Computed values

With PBE0-D3(BJ)//ωB97X-D3(BJ), we obtain for the SiH₂I + Cl channel of gas-phase SiH₂ClI dissociation (remark: not checked against measurements) a dissociation energy at 0 K of 4.48 eV.
With PBEsol on r²SCAN geometries, we obtain for Rh on Ru's site at the coherent twin boundary on (10-12) in Ru (P63/mmc) (remark: not checked against measurements) a segregation energy at the smaller site in the fault plane (negative = bound) of 0.028 eV and a segregation energy at the lowest-energy site near the fault (negative = bound) of -0.069 eV.
With ωB97M-V//ωB97X-D3(BJ), we obtain for the gas-phase ion-pair formation e⁻ + InMe2F → InMeF⁺ + CH3⁻ + e⁻ (remark: not checked against measurements) a reaction threshold energy from thermochemistry at 0 K of 9.80 eV.
Calculations on Pd5ZnP (P4/mmm) ((100) top surface, current in that plane and perpendicular to [010], single crystal with fully diffuse surfaces) with r²SCAN + a Boltzmann size-effect model (remark: not checked against measurements; its bulk resistivity comes from a calculation that missed its lab check) yield a thin-film resistivity at 295 K and 5 nm thickness of 18.0 μΩ·cm, a thin-film resistivity at 295 K and 10 nm thickness of 14.7 μΩ·cm and a thin-film resistivity at 295 K and 20 nm thickness of 12.7 μΩ·cm.